DFT results

We ran r2SCAN+rVV10 on a C atom (bonded to N and 3 C; one of 2 alike) of intact adsorbed W(NtBu)2(NMe2)2 on bare Ru(0001) (coverage 0.63 per nm²) (remark: partly dissociated, with a bond stretched by over 18%; at best metastable, as a reacted form is lower) and found that its bond length C-N is 1.50 Å, its shortest bond length C-C is 1.52 Å, its longest bond length C-C is 1.53 Å and its height above the adsorbate-free surface's top heavy atom is 3.0 Å.